HSE run on gallium dangling bond bonded to three N with Zn substituted for the gallium atom, near the interface of Si3N4 on the polar faces of GaN, 0.6 Å into the GaN from interface 1, the Ga face, (0001), of GaN against Si3N4 (remark: one site in one model; shallow levels aren't counted) finished: thermodynamically stable charge state for all Fermi levels in the GaN gap = 0.00 e